Within rev-vdW-DF2, atomic Br adsorbed on Si-terminated TaSi2(10-12) precovered with 15.7 Si per nm² (1.53 nm² cell) (remark: the surface itself rearranges; the layer rearranges into a lower form than its reference; the layer has a lower arrangement that the search missed; the layer is metastable) is found to have a nearest surface Si distance from adsorbate Br of 2.27 angstrom.